DFT results

* Fe4RhAl2 (R-3m), (01-18) surface: r2SCAN work function 4.12 eV